| crystal | system | method | remark | result |
|---|---|---|---|---|
| MoO(NH2)Cl2* decomposition to MoO(NH2)Cl* + Cl* over Mo/N-terminated β-Mo2N(001) | - | r²SCAN+rVV10//rev-vdW-DF2 | the same calculation in rev-vdW-DF2 missed its lab check; the program warned about an electronic state | activation barrier from the adsorbed reactant 0.57 eV |
| CH3NH* → CH2NH* + H* on the Sc/Si-terminated ScSi(010) surface (lattice constants c < a < b) | - | r²SCAN+rVV10//rev-vdW-DF2 | the same calculation in rev-vdW-DF2 missed its lab check | activation barrier from the adsorbed reactant 1.39 eV |
| reaction Co(CO)* → Co* + CO* on Co/Si-terminated CoSi(100) precovered with 9.4 SiCl per nm² | A = 1.17 nm² | r²SCAN+rVV10//rev-vdW-DF2 | the same calculation in rev-vdW-DF2 missed its lab check on clean surfaces' barriers; the layer rearranges into a higher form than its reference, and a lower one may exist; the barrier may be too high, as the path starts above the reactants' lowest state; the energy of spin polarization is rev-vdW-DF2's; the slab's lower magnetic state isn't used | activation barrier from the adsorbed reactant 1.51 eV; reverse activation barrier from the separately adsorbed products 1.46 eV |
| elementary step CCO* + * → C2* + O* on Mo(110) | - | RPBE//rev-vdW-DF2 | - | activation barrier from the adsorbed reactant 0.72 eV |
| CH3CH2OH(a) → CH3CH2O(a) + H(a) on the Ir(111) surface with a preadsorbed fluorine density of 11.6 atoms/nm² | A = 1.03 nm² | RPBE//rev-vdW-DF2 | - | activation barrier from the adsorbed reactant 1.44 eV; reverse activation barrier from the separately adsorbed products 0.82 eV; energy of the transition state less that on the clean surface, both relative to the gas -0.17 eV |
| reaction Al(CH3)2ClI* → Al(CH3)ClI* + CH3* on Al-terminated γ-TiAl(110) | - | r²SCAN+rVV10//rev-vdW-DF2 | the same calculation in rev-vdW-DF2 missed its lab check; the slab's lower magnetic state isn't used | activation barrier from the adsorbed reactant 1.21 eV |
| CH3C(O)CHCCH2(ads) → CH3CCHCCH2(ads) + O(ads) on Si-terminated PtSi(011) (axes b < a < c) | - | optB88-vdW//rev-vdW-DF2 | the same calculation in rev-vdW-DF2 missed its lab check | activation barrier from the adsorbed reactant 1.33 eV; energy of the transition state relative to the gas-phase reactant -2.00 eV |
| decomposition of chemisorbed or physisorbed SiH2I to surface-bound SiH2 and I on Ni/Si-terminated NiSi(111) | - | RPBE//rev-vdW-DF2 | - | activation barrier from the adsorbed reactant 0.32 eV |
| reaction Ru(tmm)(CO)2* → Ru(CO)2* + tmm* on Ru(0001) precovered with 9.8 O per nm² | 1.02 nm² cell, tmm: trimethylenemethane | r²SCAN+rVV10//rev-vdW-DF2 | the same calculation in rev-vdW-DF2 missed its lab check on clean surfaces' barriers; the layer rearranges into a higher form than its reference, and a lower one may exist; the barrier may be too low, as DFT didn't follow the whole path; DFT didn't follow the whole path | activation barrier from the adsorbed reactant 3.23 eV; reverse activation barrier from the separately adsorbed products 4.00 eV; energy of the transition state less that on the clean surface, both relative to the gas 4.30 eV |
| cyclo[CCHCHCHCH](ads) → cyclo[CCCHCHCH](ads) + H(ads) over Al-terminated Al3Ta (110) | - | optB88-vdW//rev-vdW-DF2 | the same calculation in rev-vdW-DF2 missed its lab check | activation barrier from the adsorbed reactant 1.27 eV |
| RuH(PF3)4* → Ru(PF3)4* + H* on the Al-terminated RuAl(100) surface | - | r²SCAN+rVV10//rev-vdW-DF2 | the same calculation in rev-vdW-DF2 missed its lab check; only an estimate, as no saddle converged | activation barrier from the adsorbed reactant 0.53 eV |
| decomposition of chemisorbed or physisorbed CH3CHC to surface-bound CH2CHC and H on N/Ti-terminated TiN(100) | - | rev-vdW-DF2 | this method missed its lab check | activation barrier from the adsorbed reactant 1.20 eV |
| surface reaction Ta(CH3)2(NH2)Cl2(a) → Ta(CH3)2(NH)Cl2(a) + H(a) on the N termination of ε-TaN(10-11) | - | rev-vdW-DF2 | this method missed its lab check; a reactant or product has no intact minimum | activation barrier from the adsorbed reactant 1.15 eV |
| CHNH* → HCN* + H* on the Si-terminated TaSi2(10-12) surface | - | r²SCAN+rVV10//rev-vdW-DF2 | the same calculation in rev-vdW-DF2 missed its lab check; the surface itself rearranges | activation barrier from the adsorbed reactant 1.16 eV |
| the reaction CH2* → CH* + H* on Si-terminated Mo3Si(110) | - | RPBE//rev-vdW-DF2 | - | activation barrier from the adsorbed reactant 0.58 eV |
| the reaction CH2NH* → CH2N* + H* on Si-terminated HfSi(210) (axes b < c < a) | - | rev-vdW-DF2 | this method missed its lab check | activation barrier from the adsorbed reactant 1.01 eV; energy of the transition state relative to the gas-phase reactant -0.87 eV |
| decomposition of *CH2C to *CH2 and *C over CsCl-type RuSi(110) with mixed Ru/Si termination | - | rev-vdW-DF2 | this method missed its lab check | activation barrier from the adsorbed reactant 2.20 eV |
| reaction Rh(acac)(cod)* → Rh(cyclo[CH2CH2CHCHCH2CHCHCH])(acac)* + H* on Rh(111) precovered with 10.2 Si per nm² | 1.57 nm² cell, acac: acetylacetonate, cod: 1,5-cyclooctadiene | r²SCAN+rVV10//rev-vdW-DF2 | the same calculation in rev-vdW-DF2 missed its lab check on clean surfaces' barriers; a bond is so stretched that an adsorbate may be little more than its pieces; an adsorbed state may be short-lived; the barrier may be far too high, as the path may not begin at the reactant's lowest pose; the surface itself rearranges; only an estimate, as no saddle converged; the slab's lower magnetic state isn't used | activation barrier from the adsorbed reactant 1.35 eV |
| decomposition of adsorbed Al(CH3)3 to adsorbed Al(CH3)2 and adsorbed CH3 on Al-terminated θ-CuAl2(001) | - | optB88-vdW//rev-vdW-DF2 | the same calculation in rev-vdW-DF2 missed its lab check | activation barrier from the adsorbed reactant 0.23 eV; energy of the transition state relative to the gas-phase reactant -0.80 eV |
| dissociation of adsorbed CHCCH into adsorbed CHCC and H on Mo/Si-terminated tetragonal MoSi2(110) | - | optB88-vdW//rev-vdW-DF2 | the same calculation in rev-vdW-DF2 missed its lab check; a much lower path may exist | activation barrier from the adsorbed reactant 1.71 eV |
| the reaction SiH2Br* → SiH2* + Br* on Si/Ti-terminated C54-TiSi2(131) (axes a < b < c) | - | optB88-vdW//rev-vdW-DF2 | the same calculation in rev-vdW-DF2 missed its lab check | activation barrier from the adsorbed reactant 0.01 eV |
| elementary step CHC(O)O* + * → CHCO* + O* on Cu(111) | - | r²SCAN+rVV10//rev-vdW-DF2 | the same calculation in rev-vdW-DF2 missed its lab check | activation barrier from the adsorbed reactant 0.39 eV |
| Al(CH3)3* fragmentation step giving Al(CH3)2* + CH3* on a RhAl(110) slab with an Al/Rh mixed termination | - | rev-vdW-DF2 | this method missed its lab check | activation barrier from the adsorbed reactant 0.00 eV; energy of the transition state relative to the gas-phase reactant -1.47 eV |
| SiFN(CH3)2(ads) → SiN(CH3)2(ads) + F(ads) on Si-terminated IrSi(011) (axes b < a < c) | - | optB88-vdW//rev-vdW-DF2 | the same calculation in rev-vdW-DF2 missed its lab check | activation barrier from the adsorbed reactant 0.90 eV |
| elementary step BHCl* + * → BCl* + H* on W(110) | - | optB88-vdW//rev-vdW-DF2 | the same calculation in rev-vdW-DF2 missed its lab check | activation barrier from the adsorbed reactant 0.23 eV |
| decomposition of chemisorbed or physisorbed CH3NCH2 to surface-bound CH3NCH and H on Al/Ni-terminated NiAl(110) | - | optB88-vdW//rev-vdW-DF2 | the same calculation in rev-vdW-DF2 missed its lab check | activation barrier from the adsorbed reactant 0.54 eV; energy of the transition state relative to the gas-phase reactant -0.64 eV |
| the reaction SiH3N(CH3)2* → N(CH3)2* + SiH3* on Si-terminated NbSi2(10-12) | - | rev-vdW-DF2 | this method missed its lab check; the saddle has no imaginary mode on a rigid slab; it probably has a faster way to split | activation barrier from the adsorbed reactant 0.31 eV; energy of the transition state relative to the gas-phase reactant -1.40 eV |
| the reaction CH3NH* → CH3N* + H* on Al/Ir-terminated IrAl(110) | - | rev-vdW-DF2 | this method missed its lab check | activation barrier from the adsorbed reactant 0.86 eV |
| elementary step CH3CH2CO* + * → CH3CHCO* + H* on Co(0001) | - | RPBE//rev-vdW-DF2 | - | activation barrier from the adsorbed reactant 0.80 eV |